Mo(110), with half a layer of O in threefold hollows (2×1), surface Mo atom (bonded to 2 O and 10 Mo, and to O of the adsorbate; 1.1 Å below the adsorbate-free surface's top heavy atom) beside intact adsorbed HCOOH, coverage 0.89 per nm² by r²SCAN on r²SCAN+rVV10 geometries (remark: at best metastable, as a reacted form is lower) => Bader charge of Mo (ground state) 0.74 e, Bader charge of Mo (with the core hole, counting its charge) 0.29 e